Task: estimate the GW (G0W0@PBE) result for alpha-cesium lead bromide.
Answer: theoretical E_gap 2.47 eV